Simulation summary

LAK on r2SCAN geometries run on a-InGaZnO (In:Ga:Zn = 1:3:2), O atom (bonded to 1 In, 1 Ga and 1 Zn; to 1 In, 1 Ga and 2 Zn without the defect; 2.94 Å from the defect) at an O vacancy holding one H (charge -1; as H on metal; the missing O was bonded to 2 Ga and 1 Zn; nearest metals Ga at 1.6 Å, Zn at 1.7 Å, Ga at 1.9 Å, Ga at 2.9 Å and Zn at 3.4 Å) (remark: such values missed their lab check; a learned potential made the glass; it may ionize in a larger cell; metals trap two of the electrons, and in HSE06 such forms are almost never as stable as charge +1) finished: C_Q(¹⁷O) = 5.35 MHz
HSE06 run on HfZrO4 (Pc), Ga on Hf's site next to a vacancy of O, polar orthorhombic phase, Hf and Zr in alternate (001) planes, charge 0, spin 1/2, on the O site with 2 Hf and 1 Zr at a mean 2.11 Å, about C1 symmetry, nucleus: Ga with 5 O at 1.99 to 2.27 Å, part of the defect and with the most spin (remark: this charge is never the stable one; the isotropic part lacks core polarization) finished: ⁶⁹Ga A-tensor eigenvalue of least magnitude = 3280 MHz, ⁶⁹Ga principal hyperfine coupling constant (second largest in magnitude) = 3281 MHz, ⁶⁹Ga A-tensor eigenvalue of largest magnitude = 3425 MHz
r2SCAN+rVV10 run on amorphous-phase ZnSnO3, reaction Sn-O + H2 → Sn-H + H-O of one molecule with one Sn-O bond, single typical site, bond length 2.09 Å, target Sn coordination: 6 O, leaving O coordination: 2 Sn and 1 Zn, angles to the bond at O: 98°, 108° (remark: barely checked against measurements; a learned potential made the glass; other bonds change too; probably about 0.2 eV too low, to judge by coupled cluster on molecules; the search is unsure in glasses with a metal; reducing the cations instead may be far more favourable) finished: reaction barrier measured from the free molecule and the empty glass = 2.12 eV, activation energy relative to the molecule's lowest-energy state next to the bond = 1.34 eV
HSE06 + one-dimensional multiphonon theory run on cubic gallium arsenide, substitutional Bi impurity at the Ga site, total magnetization (μB): 1 for q = +1, 0 for q = 0 (remark: other routes probably dominate; such values missed their lab check badly, and real capture can be far faster) finished: direct MPE electron capture cross section at room temperature (initial charge +1) = 1.5e-19 cm², direct MPE electron capture cross section at 150 K (initial charge +1) = 2.2e-21 cm², direct MPE electron capture cross section at 450 K (initial charge +1) = 2.4e-18 cm², direct multiphonon rate coefficient for electron capture at room temperature into the defect with initial charge q = +1 = 7.1e-12 cm³/s, apparent activation energy for thermally activated electron capture, from σn(T) near 300 K, capture at charge +1 = 0.18 eV
HSE06 on r2SCAN geometries run on a-InGaZnO (In:Ga:Zn = 1:4:1), O atom (bonded to 3 Ga at 1.84 to 1.98 Å), non-defective cell, melt-quench realization 5 (remark: such values missed their lab check; a learned potential made the glass) finished: C_Q(¹⁷O) = 5.28 MHz
harmonic transition-state theory on optB88-vdW//rev-vdW-DF2 run on the reaction SiH2I2* → SiHI2* + H* on Si-terminated MnP-type RhSi(011) (axes b < a < c) precovered with 4.4 CH2CHCH2 per nm², 1.58 nm² cell (remark: the same calculation in rev-vdW-DF2 missed its lab check on clean surfaces' barriers; the barrier may be too low, as DFT didn't follow the whole path) finished: decadic logarithm of the forward rate coefficient in s⁻¹ at 200 °C = -0.7, decadic logarithm of the forward rate coefficient in s⁻¹ at 300 °C = 1.7, decadic logarithm of the forward rate coefficient in s⁻¹ at 400 °C = 3.3, log₁₀ of the reaction probability per gas-surface collision at 300 °C, without blocking by the layer = -10.0
LAK on r2SCAN+rVV10 geometries run on heavily As-doped γ-InSe (R3m), [As] = 3.4×10²⁰ cm⁻³ (2% of Se sites), no SOC, bulk layered, periodic neutral dopants at the undoped r2SCAN+rVV10 lattice constants, 3m site beside 3 In, lower half of the layer in z (remark: the same calculation in HSE06 missed its lab check; another form is close in energy, and other methods may prefer it) finished: Burstein–Moss shift of the undoped host at the same hole concentration in the rigid-band approximation = 0.460 eV, optical m* (undoped host, RBA, same hole density p) = 0.504 m_0, unscreened free-carrier plasma energy from rigid emptying of the undoped host's valence bands to the same hole concentration = 0.964 eV
binary-encounter-Bethe (BEB) theory on G0W0 levels//ωB97X-D3(BJ) run on gaseous Mg(allyl), name: (allyl)magnesium (remark: not checked against measurements) finished: total electron-impact ionization cross section Q_ion(8 eV) = 0.403 Å², total electron-impact ionization cross section Q_ion(10 eV) = 1.56 Å², total electron-impact ionization cross section Q_ion(12 eV) = 2.53 Å², total electron-impact ionization cross section Q_ion(15 eV) = 4.17 Å², total electron-impact ionization cross section Q_ion(20 eV) = 6.75 Å², total electron-impact ionization cross section Q_ion(30 eV) = 9.96 Å²
PBEsol ΔSCF on r2SCAN geometries run on zircon-type hafnium silicate, defect pair of an O-site vacancy and a substitutional La impurity at the Hf site, charge +1, atom: Hf with 7 O at 2.03 to 2.40 Å, 2.5 Å from the defect (remark: such values missed their lab check, which had only other elements; the frozen core may make Hf's shifts 10 to 20% too large) finished: Hf 4f core-level shift relative to the perfect crystal = 0.49 eV
r2SCAN+rVV10 run on β-Si3N4(0001) with 6.0 NH2 and 6.0 NH per nm², reaction N-H* + [Cu(iPr-amd)]2 → N-Cu2(iPr-amd)* + HiPr-amd (first ligand exchange; iPr-amd = N,N'-diisopropylacetamidinato), 1.50 nm² cell finished: post-step minus pre-step surface dipole moment per cell (outward positive, any released gas excluded) = -0.05 e Å
r²SCAN run on O vacancy with added NH near the interface of HfO2/SiO2 on Si(001), located 0.1 Å into the amorphous SiO2 film from interface 1, the upper (001) silicon surface (remark: one site in one model; this method missed its lab check) finished: N-H bond distance, charge state 0 = 1.017 Å, harmonic N-H stretch frequency at charge 0 = 3493 cm-1, anharmonic N-H stretch LVM frequency, charge state 0 = 3348 cm-1, harmonic N–²H stretching frequency, charge state 0 = 2553 cm-1, anharmonically corrected N-D stretch wavenumber for charge state 0 = 2474 cm-1
rev-vdW-DF2//r2SCAN+rVV10 run on otherwise clean Si0.5Ge0.5(001)-2×1, strained to the lattice of Si (−2.0%), reaction SiHCl* → SiH* + Cl* (decomposition of an adsorbed fragment; the group's Cl moves to a surface Si atom that is two bonds from its site) bridging the two atoms of one dimer (Si and Si), 2.36 nm² cell (remark: r2SCAN+rVV10 missed its lab check on barriers; may be too high, as neighbouring dimers tilt alike at a saddle; one random arrangement of the alloy) finished: activation energy barrier (Ea) = 0.47 eV, energy barrier of the reverse step = 0.51 eV
RPBE run on diffusion of the pair of substitutional As and a vacancy on Si sites along the Σ11 (113)[1-10] symmetric tilt grain boundary in fluorite CoSi2 (remark: not checked against measurements; a lower path may exist) finished: migration activation energy Ea,m parallel to [1-10] = 1.85 eV, migration activation energy Ea,m parallel to [33-2] = 2.23 eV, lowest-direction migration energy relative to bulk = 0.20 eV, migration barrier in the easiest direction minus the bulk's, plus the segregation energy = -1.36 eV
HSE06 on r2SCAN+rVV10 geometries run on wurtzite Al0.75Sc0.25N with 2.08% Mg and 2.08% Hf on the cation sublattice, σ = 0, Al34Sc12HfMgN48 SQS (one configuration), lowest path found for P reversal of 48 f.u., no constraint on the path finished: theoretical Eg (at the transition state) = 4.1 eV
r²SCAN run on ZnS (zinc sulphide) (#186), brittle cleavage parallel to the (10-10) crystallographic plane, B4 structure, cut through a 2.20 Å interplanar gap, each side ending in Zn and S atoms finished: areal density of broken bonds = 8.4 per nm², longitudinal elastic constant normal to the plane = 126 GPa
ωB97M-V/SMD//B3LYP-D4 run on aqueous Ge(OH)-OGeOH + HF reaction (Ge–O cleavage, GeO cluster model), 3 additional explicit water molecules, 1 M etchant, associative mechanism (remark: this method missed its lab check; the change with temperature is unreliable; rough, as its top isn't a saddle) finished: free energy of activation ΔG_act (80 °C, max. rise from reactants or any prior minimum) = 37.2 kJ/mol, decadic logarithm of the Eyring–Polanyi rate per bond in s⁻¹ at 80 °C with etchant at 1 mol dm⁻³ = 7.4
r²SCAN run on a-InGaZnO (In:Ga:Zn = 3:1:1), In atom (bonded to 5 O; 3.70 Å from the defect) at interstitial H (charge -1; as a hydroxyl; nearest metals Ga at 2.5 Å, In at 2.6 Å, In at 2.7 Å, Zn at 2.8 Å and In at 2.8 Å) (remark: not checked against measurements; a learned potential made the glass; it may ionize in a larger cell; metals trap two of the electrons, and in HSE06 such forms are almost never as stable as charge +1; without the cell's charged background, about 0.2 eV higher per unit of positive charge; with the core hole its sign may differ) finished: initial-state ΔBE(In 1s) vs. the In mean in the defect-free film = -0.12 eV, initial-state In 1s core-level binding energy shift relative to the same atom in the defect-free structure = -0.09 eV
HSE06 on r2SCAN+rVV10 geometries run on antipolar orthorhombic (Pbca) HfO2 with Ba on 6.25% of the cation sites and compensating vacancies on 3.12% of the O sites, clamped to the polar phase's (111) plane at -2% biaxial strain, in its own lowest orientation, one quasi-random Hf30Ba2O62 cell (remark: not checked against measurements) finished: offset of the highest occupied level from that of the polar Pca2_1 film, aligned at the anions = -0.12 eV, anion-aligned conduction band edge, with the polar Pca21 film's conduction band edge as zero = 0.16 eV
r2SCAN+rVV10 run on otherwise adsorbate-free InN(11-20) surface, reaction H2(g) + Cl* → H* + HCl(g) (exchange with a surface group; the molecule's H atom bonds to the surface group's Cl atom, and the rest of the molecule stays on the surface) at a surface In atom, adjacent N-H group, surface supercell of 1.40 nm² (remark: the saddle covers only part of the step) finished: TS distance between the H and Cl atoms that become bonded = 2.84 Å, d(H–H) at the TS (bond cleaved) = 0.75 Å, R(In-Cl) in the transition-state geometry, bond broken = 3.31 Å, lower bound on ν‡ (imaginary mode, absolute value) = 77 cm-1
LC-ωPBE-D3(BJ)/SMD//B3LYP-D4 run on cleavage of Si-O in Si(C6H5)(OH)2-OSiH3(aq) under acid hydrolysis by H3O⁺, cluster model of a low-k dielectric film or silane monolayer, 3 additional explicit water molecules, 1 M etchant, associative mechanism (remark: this method missed its lab check; the change with temperature is unreliable; probably too high, as the hydronium must stay beside the bond) finished: decadic logarithm of the Eyring–Polanyi rate per bond in s⁻¹ at 80 °C with etchant at 1 mol dm⁻³ = -0.5, decadic logarithm of the Eyring–Polanyi rate per bond in s⁻¹ at 160 °C with etchant at 1 mol dm⁻³ = 0.1
DD-r2SCAN run on 4H-silicon carbide (#186), defect pair of F at an interstitial site and antisite Si on the C sublattice, energetically preferred configuration in each charge state (remark: not checked against measurements) finished: lowest of the three principal elastic dipole components, charge +1, Fermi level pinned to the VBM (positive = lattice dilation) = 28.6 eV, elastic dipole P_mid (intermediate eigenvalue, positive for outward expansion of the crystal), charge +1, EF = VBM = 31.1 eV, maximum principal elastic dipole, charge +1, EF − E_VBM = 0 (positive for expansion) = 38.5 eV
r2SCAN+rVV10 run on H-covered GaN(0001), reaction B(C2H5)3(g) + H* → B(C2H5)2* + C2H6(g) (exchange with a surface group; the molecule's C atom bonds to the surface group's H atom, and the rest of the molecule stays on the surface) at a surface Ga atom, H on three top atoms in four, 1.05 nm² cell (remark: not checked against measurements) finished: adsorption energy before reaction, E(adsorbed) − E(separated) = -0.68 eV, reaction energy with both reactants and products at infinite separation = 0.30 eV, reaction energy from separated reactants to adsorbed products, before desorption = -0.23 eV, E_des of the gaseous product = 0.53 eV
r2SCAN on r2SCAN+rVV10 geometries run on monoclinic ZrO2(-111) hydroxylated to 4.5 bridged OH groups/nm², adsorbed product of the step O-H* + O-Hf(NEtMe)3* → (O)2Hf(NEtMe)2* + HNEtMe (earlier: Hf(NEtMe)4 binds at O-H and loses NEtMe as HNEtMe), coverage = 0.75/nm2 (remark: the product may have lower forms) finished: ΔE_vac (adsorbate-covered minus adsorbate-free surface) = -0.08 eV
binary-encounter-Bethe (BEB) theory on G0W0 levels//ωB97X-D3(BJ) run on gaseous ZnCl2(NH3), name: amminedichlorozinc (remark: not checked against measurements) finished: electron-impact ionisation rate coefficient for Maxwellian electrons at kT = 2 eV = 3.1e-16 m³/s, electron-impact ionisation rate coefficient for Maxwellian electrons at kT = 3 eV = 2.7e-15 m³/s, electron-impact ionisation rate coefficient for Maxwellian electrons at kT = 5 eV = 1.8e-14 m³/s, electron-impact ionisation rate coefficient for Maxwellian electrons at kT = 10 eV = 9e-14 m³/s